Calculated properties

Compound  Case  Theory  Remark  Result
reaction Mo(acac)* + O* → Mo(CH3C(O)CC(CH3)O)* + OH* on Mo(110)  acac: acetylacetonate  harmonic transition-state theory on RPBE//rev-vdW-DF2  the barrier may be far too high, as the path may not begin at the reactant's lowest pose  lg(kf/s⁻¹) at 200 °C, site-normalised, unit coverages -6.5; lg(kf/s⁻¹) at 300 °C, site-normalised, unit coverages -3.1; lg(kf/s⁻¹) at 400 °C, site-normalised, unit coverages -0.7; base-10 logarithm of the per-site reverse rate constant in s⁻¹ at 300 °C and unit coverages 2.5
Ru(10-15) surface reaction cyclo[CH2CH2CHCHCH]* → HCp* + H* (HCp = cyclopentadiene)  -  harmonic transition-state theory on r2SCAN+rVV10//rev-vdW-DF2  the same calculation in rev-vdW-DF2 missed its lab check on barriers  200 °C forward rate constant, log10(k/s⁻¹) 12.4; 300 °C forward rate constant, log10(k/s⁻¹) 12.5; 400 °C forward rate constant, log10(k/s⁻¹) 12.6; base-10 logarithm of the per-site reverse rate constant in s⁻¹ at 300 °C and unit coverages 6.6